Calculated properties

Formula; Space group; Case; Method; Result
Ga4Al4N7As; Cm; B substituting for Al (site 1 of 4), 1 in 8; LDA; mean density of states in a window of roughly ±0.4 eV centred on EF 0.040 states/eV per atom
CaPt2; P63/mmc; neutral Ca-on-Pt antisite (site 1 of 2), 36-atom cell, Pt-rich; PET-OMat-S (machine-learned potential); formation enthalpy 3.10 eV
lithium sulphide (Li2S); P6_3/mmc; (11-20) slab, film thickness 7.8 Å; HSE06@PBE; computed lowest direct bandgap 4.251 eV
Sr2AuZn4Sn3; P-4m2; neutral V(Sn) (4-fold site), 30-atom cell, chemical potentials of the pure elements; r2SCAN; formation enthalpy 1.34 eV